Computed values

formula, space group, case, method, remark, activation energy of diffusion at a fixed vacancy concentration [eV]
Ru2Al3, No. 139, "vacancy-mediated rhenium diffusion, on the Ru sublattice, in a pair with one Ru vacancy", optB86b-vdW on r2SCAN geometries, the same calculation in r2SCAN missed its lab check, 2.64